When the gas-phase abstraction Ga(CH3)3 + F → Ga(CH2)(CH3)2 + HF is calculated with CCSD(T)//ωB97X-D3(BJ), the enthalpy of reaction at 298 K is -152.7 kJ/mol.
When Ru-doped Σ3 (112)[1-10] symmetric tilt grain boundary of fcc Ir (segregation site: most compressed Ir, boundary area per solute atom = 0.72 nm²) is calculated with r²SCAN (remark: this method missed its lab check), the segregation energy ΔE_seg from a bulk Ir substitutional site (negative if bound) is 0.02 eV.
When Al on Zn's site next to interstitial H in ZnTe in F-43m (in its lowest form at each charge) is calculated with DD-r2SCAN (remark: the pair may not be bound; not checked against measurements), the (2+/0) CTL above the VBM is 0.49 eV, the pressure coefficient of ε(+2/0) − EV is -71 meV/GPa and the pressure coefficient of the energy separation from the (+2/0) level up to the CBM is 176 meV/GPa.
We ran HSE06 on r2SCAN geometries on an O atom (bonded to 2 In and 2 Zn; 2.92 Å from the defect) at an O vacancy holding one H (charge +1; as H on metal; the missing O was bonded to 3 In and 1 Zn; nearest metals Zn at 2.0 Å, In at 2.3 Å, In at 2.4 Å, In at 2.8 Å and In at 2.8 Å) in amorphous In-Ga-Zn oxide (In:Ga:Zn = 5:1:6) (remark: such values missed their lab check; a learned potential made the glass; the sign means little, as η is near 1) and found that its NQCC C_Q for ¹⁷O is 2.40 MHz.
We ran HSE06 ΔSCF on r2SCAN geometries on a complex of a Hf-for-Zr substitution and an Al-for-Zr substitution in m-zirconia (charge -1, atom: Hf with 7 O at 2.04 to 2.25 Å, part of the defect) (remark: such values missed their lab check, which had only other elements; the frozen core may make Hf's shifts 10 to 20% too large) and found that its ΔEB(Hf 4f) relative to Hf_Zr (q = 0) is -0.25 eV.
When O_1 on clean RuAl(110) is calculated with RPBE (remark: the same calculation in r2SCAN+rVV10 missed its lab check on barriers), the adatom migration barrier for hopping in the most favorable direction is 0.614 eV.
When the reaction As-Se + H2 → As-H + H-Se of one molecule with one As-Se bond in amorphous As2Se3 network (attack on the As of an AsSe3 unit at one 2.44 Å bond chosen for a low saddle point, leaving Se shared by 2 As with a bridging angle of 84°) is calculated with rev-vdW-DF2 on r2SCAN+rVV10 geometries (remark: not checked against measurements; a learned potential made the glass), the reactant complex energy with respect to the isolated molecule and the empty glass is 0.25 eV.
When the C-O interstitial pair in tungsten in Im-3m, cubic (108 atoms in the defect-free supercell) is calculated with r²SCAN (remark: not checked against measurements; the interaction reaches far, so further shells and periodic images may matter), the binding energy Eb in the most energetically favorable arrangement identified (positive values indicate attraction) is 0.615 eV.
When the gas-phase reaction NbCl2F3 + HCl → NbCl3F2 + HF is calculated with ωB97M-V//ωB97X-D3(BJ), the Eckart tunneling correction factor for the highest transition state at 100 °C is 1, the Eckart tunneling correction factor for the highest transition state at 200 °C is 1, the Eckart tunneling correction factor for the highest transition state at 300 °C is 1 and the Eckart tunneling correction factor for the highest transition state at 400 °C is 0.99.
When a Zn atom (neighbours O at 1.87, 1.90 and 2.17 Å; H at 1.62 Å; nearest metal Zn at 2.95 Å; 1.62 Å from the defect) at an O vacancy holding one H (charge +1; as H on metal; the missing O was bonded to 1 Ga and 2 Zn; nearest metals Zn at 1.7 Å, Zn at 1.8 Å, Ga at 2.9 Å, Zn at 3.0 Å and Zn at 3.5 Å) in amorphous ternary oxide containing gallium and zinc in a mole ratio of 1 to 5 is calculated with LAK ΔSCF on r2SCAN geometries (remark: not checked against measurements; a learned potential made the glass; without the cell's charged background, about 0.2 eV higher per unit of positive charge), the Zn 2p chemical shift in binding energy, referenced to the average of all Zn sites in the defect-free film is -0.12 eV.
When NH2OH-induced Si-O bond rupture in the SiF3-OSiH3 cluster model of SiO2 in aqueous media with the reagent's O as the donor atom (3 added explicit waters, c(etchant) = 1 mol/L, along the associative path) is calculated with r2SCAN-D4/SMD//B3LYP-D4 (remark: this method missed its lab check), the largest free energy barrier at 25 °C measured from the reactants or any preceding minimum is 35.8 kJ/mol and the lg(k/s⁻¹) per bond from Eyring theory at 25 °C and c(etchant) = 1 mol/L is 6.5.
We ran HSE on an interstitial Ag atom in α-alumina (charge +2, spin 1/2, about Ci symmetry, nucleus: Al with 6 O at 1.80 to 2.10 Å, 2.87 Å from the atom with the most spin, mean of 2 alike) (remark: the isotropic part lacks core polarization) and found that its isotropic ²⁷Al HFCC is -3.92 MHz and its b(²⁷Al) = (A∥ − A_iso)/2 is 0.45 MHz.
When the gas-phase complex formed between InF3 and HN(CH3)2 before protolysis releases HF and leaves In(N(CH3)2)F2 (in the singlet electronic state) is calculated with r2SCAN-D4//ωB97X-D3(BJ) (remark: not checked against measurements), the H_rel (298 K, separated reactants as zero) is -160.2 kJ/mol.
We ran HSE on O_i in amorphous In2O3 (at a site where it rests at charge 0 as a peroxide ion, with O bonded to In at 2.20 Å, In at 2.49 Å, In at 2.58 Å, In at 2.65 Å, and O bonded to In at 2.21 Å, In at 2.27 Å, In at 2.31 Å, Fermi level at the conduction band minimum, against ½O2) (remark: a learned potential made the glass; not checked against measurements, and a related check on crystals missed; a single hole may be bound too weakly; one site in one model; a lower form of another sort isn't counted) and found that its E_f (q = -1) is 0.99 eV.
We ran HSE on O_i defect in amorphous In-Ga-Zn oxide, cation ratio In:Ga:Zn = 1:1:2 (at a site where it rests at charge 0 as a peroxide ion, with O bonded to In at 2.17 Å, Zn at 2.25 Å, In at 2.31 Å, and O bonded to Zn at 1.95 Å, In at 2.12 Å) (remark: a learned potential made the glass; not checked against measurements, and a related check on crystals missed; a single hole may be bound too weakly; one site in one model) and found that its (0/−) CTL below the CBM is 0.91 eV, its (−/2−) CTL below the CBM is 1.48 eV, its (0/−) CTL above the VBM is 1.56 eV and its (−/2−) CTL above the VBM is 0.98 eV.
When a complex of a N-for-O substitution and a F-for-O substitution in hexagonal lanthanum oxide (charge -1, spin 1/2, on the O site with 6 La at a mean 2.73 Å and the O site with 4 La at a mean 2.39 Å, about Cs symmetry, nucleus: La with 1 N at 2.33 Å, 5 O at 2.35 to 2.89 Å and 1 F at 2.82 Å, 3.73 Å from the atom with the most spin, mean of 2 alike) is calculated with PBEsol on HSE06 geometries (remark: this charge is never the stable one; the defect's images may have set the spin's place), the local spin population from Voronoi analysis is 0.044 electrons.
When a complex of a Sn-for-Hf substitution and a Lu-for-Hf substitution in monoclinic hafnium oxide in P21/c, monoclinic (charge 0, spin 1/2, about C1 symmetry, nucleus: Sn with 6 O at 2.00 to 2.13 Å, part of the defect, 2.68 Å from the atom with the most spin) is calculated with HSE (remark: the isotropic part lacks core polarization), the smallest-magnitude ¹¹⁹Sn A-tensor principal component is 102 MHz, the A(¹¹⁹Sn) principal value (middle in magnitude) is 105 MHz and the tin-119 hyperfine tensor eigenvalue with the largest absolute value is 124 MHz.
We ran HSE on C on Ga's site with added H near the interface of Si3N4 on the polar faces of GaN (depth 5.7 Å in the GaN, Ga-polar (0001) face against Si3N4, interface 1) (remark: one site in one model; not checked against measurements) and found that its hydrogen binding energy (> 0 if bound) relative to the interstitial 4.9 Å within GaN, EF at the CBM of GaN is 2.98 eV.
We ran LAK on r2SCAN geometries on an O atom (bonded to 3 In and 1 Ga; 3.54 Å from the defect) at an O vacancy holding one H (charge -1; as H on metal; the missing O was bonded to 3 In and 1 Ga; nearest metals Ga at 1.5 Å, In at 2.4 Å, In at 2.4 Å, In at 2.5 Å and Ga at 3.6 Å) in amorphous ternary oxide containing indium and gallium in a mole ratio of 1 to 1 (remark: such values missed their lab check; a learned potential made the glass; it may ionize in a larger cell; metals trap two of the electrons, and in HSE06 such forms are almost never as stable as charge +1) and found that its NQCC C_Q for ¹⁷O is -1.80 MHz.
We ran RPBE//r2SCAN+rVV10 on the reaction Si* + 2 GaCl3(g) → [2 Ga in Si's place, with 2 Cl adsorbed]* + SiCl4(g) at a top Si atom (originally bonded to 4 O) on amorphous SiO2 with 1.4 free OH per nm² (1.45 nm² cell) (remark: not checked against measurements; a state may be metastable; another Si also takes a fifth neighbour, which the equation doesn't show; one patch of a glass that a learned potential made; the site is in a strained three-membered ring; the surface is metastable, as it has a lower form) and found that its energy of reaction for the conversion is 0.94 eV.
When the reaction TaH(NH2)Cp2* → Ta(NH2)Cp2* + H* on N-terminated ε-TaN(10-11) is calculated with r2SCAN+rVV10//rev-vdW-DF2 (remark: the same calculation in rev-vdW-DF2 missed its lab check; an adsorbate's ring lies on the surface, and has nearly left its metal), the intrinsic activation energy of the surface step, from the adsorbed reactant is 0.89 eV.
When the ligand transfer F* + HBr → Br* + HF, which hands Br to a top Zr atom (originally bonded to 6 F) on β-ZrF4(100) (1.54 nm² cell) is calculated with RPBE//r2SCAN+rVV10 (remark: not checked against measurements), the pre-reaction adsorption energy, negative for a bound state is 0.25 eV, the ΔE (separated reactants → separated products) is 0.42 eV, the reaction energy from the separated reactants to the adsorbed products, before desorption is 0.46 eV and the desorption energy of the gaseous reaction product is -0.03 eV.
When the reaction Ru(dmpd)2(g) + 13 O3(g) → Ru(s) + 14 CO2(g) + 11 H2O(g) (dmpd: 2,4-dimethylpentadienyl) is calculated with RPBE//rev-vdW-DF2 (remark: this method missed its lab check, putting depositions too far uphill), the ZPE-uncorrected reaction energy (electronic energies only) is -99.28 eV, the reaction free energy at 200 °C with each gas at 1 bar is -106.22 eV, the reaction free energy at 300 °C with each gas at 1 bar is -107.78 eV and the reaction free energy at 400 °C with each gas at 1 bar is -109.31 eV.
We ran r2SCAN+rVV10 on an antiparallel bilayer in AbC AcB stacking made of CdI2-type ZnCl2 lying on PtS2 (site order bottom to top, uppercase = anion, coherently strained layers) (remark: not checked against measurements; rough, as the fitted sliding curve is poor) and found that its wavenumber of the rigid-layer shear mode is 17.1 cm-1.